## TaSi2 [P6222], H migration by the interstitial mechanism, no tunneling, direction unspecified
r2SCAN + harmonic transition-state theory results
remark: not checked against measurements
ratio of deuterium's diffusivity to hydrogen's (100 °C): 0.79
ratio of deuterium's diffusivity to hydrogen's (400 °C): 0.74
ratio of deuterium's diffusivity to hydrogen's (800 °C): 0.73